polar orthorhombic (Pca21) Hf0.75Zr0.25O2 with Gd on 6.25% of the cation sites and compensating vacancies on 1.56% of the O sites (zero pressure, one Hf23Zr7Gd2O63 SQS) was studied in r2SCAN+rVV10, where its effective coordination of O atoms equals 3.4 and its mean interatomic distance from O to its bonded neighbors equals 2.137 angstrom.
germanium and cerium co-doped ZrO2, monoclinic P21/c polymorph, 3.12% and 3.12% of cation sites respectively (zero pressure, one Zr30GeCeO64 SQS) was studied in r2SCAN+rVV10, where its effective coordination of O atoms equals 3.3 and its mean interatomic distance from O to its bonded neighbors equals 2.134 angstrom.
calcium and tantalum co-doped HfO2, monoclinic P21/c polymorph, 3.12% and 6.25% of cation sites respectively (zero pressure, one Hf29Ta2CaO64 SQS) was studied in r2SCAN+rVV10, where its effective coordination of O atoms equals 3.4 and its mean interatomic distance from O to its bonded neighbors equals 2.122 angstrom.
cation-codoped polar orthorhombic ZrO2 containing Ge (6.25% of cation sites) and Ti (6.25% of cation sites) (zero pressure, one Zr28Ge2Ti2O64 SQS) was studied in r2SCAN+rVV10 (remark: the polar phase is strongly distorted), where its effective coordination of O atoms equals 3.0 and its mean interatomic distance from O to its bonded neighbors equals 2.091 angstrom.
Within r2SCAN+rVV10, Na/Sc co-doped rocksalt ZnO with 8.33% Na and 8.33% Sc on the cation sites (zero pressure, one Zn40Na4Sc4O48 SQS) is found to have an effective coordination of O atoms of 5.8 and a mean interatomic distance from O to its bonded neighbors of 2.137 angstrom.
Within r2SCAN+rVV10, tetragonal P42/nmc Hf0.25Zr0.75O2 with Ca substituting 6.25% of the cation sites and charge-compensating vacancies on 3.12% of the O sites (zero pressure, one Zr23Hf7Ca2O62 SQS) (remark: the tetragonal cell is distorted, and is tetragonal only on average) is found to have an effective coordination of O atoms of 3.5 and a mean interatomic distance from O to its bonded neighbors of 2.153 angstrom.
antipolar orthorhombic (Pbca) HfO2 co-doped with 9.38 cat.% Al and 9.38 cat.% V (zero pressure, one Hf26Al3V3O64 SQS) was studied in r2SCAN+rVV10, where its effective coordination of O atoms equals 3.1 and its mean interatomic distance from O to its bonded neighbors equals 2.061 angstrom.
cation-codoped polar orthorhombic ZrO2 containing Ca (6.25% of cation sites) and Ta (12.5% of cation sites) (zero pressure, one Zr26Ta4Ca2O64 SQS) was studied in r2SCAN+rVV10, where its effective coordination of O atoms equals 3.3 and its mean interatomic distance from O to its bonded neighbors equals 2.130 angstrom.